crystal, symmetry, case, functional, remark, theoretical band gap [eV], lab value
RbInH4, I-4m2, -, PBE, -, 3.4, -
orthorhombic tantalum(V) oxide, "Pbam, orthorhombic", -, HSE06@PBE, -, 4.9, Ta2O5 (phase not stated): band gap 4.0 eV
orthorhombic Si2GeO6, "C222, orthorhombic", P = 5 GPa, revPBE+D3(BJ), -, 5.0, -
rhombohedral Ca2LaRuO6, "R-3, rhombohedral", -, HSE06@PBE, not the ground state, 2.3, -
monoclinic Pb4SSeTe2, "Pm, monoclinic", -, LDA, -, 0.5, -
monoclinic cadmium pyrovanadate, "C2/m, monoclinic", (001)-plane biaxial strain: -1.2%, HSE06, -, 3.9, -
tetragonal BaCuZrO4, "I4mm, tetragonal", P = 8 GPa, PBE, -, 0.0, -
KLaHfO4, P4/nmm, -, revPBE, -, 3.5, -